Calculated properties

1. Na2HfO6H6 (R-3): r2SCAN+rVV10 calculated density 3.84 g/cm^3, energy above the lowest-energy combination of other phases 11 meV per atom, atomization energy per atom 4.47 eV per atom